Formula, Symmetry, Functional, Result
Ti3VZn2, P4/mmm, r²SCAN, abs(CQ) for Zn 2.24 MHz; position of the highest-frequency peak in the zinc NQR spectrum 0.606 MHz
tetragonal Ti₅Zn₂In, #139, r²SCAN, volume per atom 16.8 A^3/atom
rhombohedral C₈H₂₄O₁₂Si₈, #148, r2SCAN+rVV10 shifted to the HSE06 gap, photon energy hν at the 1 per micron onset of direct absorption 7.96 eV; computed blueshift of the absorption onset from the bandgap 0.52 eV; photon energy hν at the 10 per micron onset of direct absorption 9.18 eV; direct absorption coefficient at 589 nm 0.00 per μm; ideal solar cell efficiency for a 0.5 μm thick absorber with direct absorption only 0.0 %
tetragonal Ti₅TaCo₄, #123, r²SCAN, volume-specific absorption cross-section σ_abs/V of a small sphere in H₂O (400–700 nm) 9.3 μm²/μm³; volume-specific absorption cross-section σ_abs/V of a small sphere in H₂O (700–1350 nm) 5.5 μm²/μm³